Simulation summary

* InGaZnO4 in a low-density amorphous state at 4.75 g/cm³, O atom (bonded to 2 Ga and 1 Zn at 1.83 to 1.95 Å), defect-free quenched configuration #8: r2SCAN meta-GGA (remark: such values missed their lab check; a learned potential made the glass; the sign means little, as η is near 1) C_Q(¹⁷O) -5.07 MHz, EFG asymmetry parameter η 0.91